LAK on r²SCAN geometries gives an O atom (bonded to 1 In and 2 Ga at 1.83 to 2.16 Å) in glassy InGaZnO₄ (no defects, quench #5) (remark: such values missed their lab check; a learned potential made the glass) a quadrupole coupling C_Q of ¹⁷O of 5.43 MHz.